{"compound": "amorphous SiO2 with 2.1 OSiMe3 and 2.1 OH per nm²", "system": "N atom (in C5H9N2, which has no bond to the surface; bonded to 3 C; one of 2 alike) of reacted 1,3-dimethylimidazol-2-ylidene (turned into C5H9N2 (with H from the slab, with no bond to the surface)), coverage 0.69 per nm²", "method": "PBEsol ΔSCF on r2SCAN+rVV10 geometries", "remark": "its lab check passed, but had no case like this; one small patch, and a learned potential made the glass; the surface is metastable, as it has a lower form; other products may be lower", "core-level N 1s binding energy (from the vacuum level of the adsorbate-free surface, calibrated to one measured line) [eV]": 407.14}
{"compound": "OH-terminated m-HfO₂(1̄11) (terminal OH: 2.3 nm⁻², bridging OH: 2.3 nm⁻²)", "system": "N atom (in C12H29N3Ta; bonded to 2 C and Ta) of the adsorbed product of the step O-H* + Ta(NtBu)(NEt2)3 → O-Ta(NtBu)(NEt2)2* + HNEt2, coverage 0.76 per nm²", "method": "r2SCAN ΔSCF on r2SCAN+rVV10 geometries", "remark": "its lab check passed, but had no case like this; the product may have lower forms", "core-level N 1s binding energy (from the vacuum level of the adsorbate-free surface, calibrated to one measured line) [eV]": 402.99}